First-principles data

unsupported w-AlN(0001) film (P6_3mc, 7 cation layers), 2×2 slab, 3 OH⁻ on the positive face and 3 H⁺ on the negative face, 1 Y on the Al sublattice of the middle layers per 33 Å² cell by r²SCAN+rVV10 (remark: not checked against measurements) => average effective coordination number of Y 4.0, average Y–ligand distance in the first coordination shell 2.134 angstrom, mean net atomic charge of Y from Bader analysis 1.92 e, mean Δ(bond vector) far from dopants 0.02 angstrom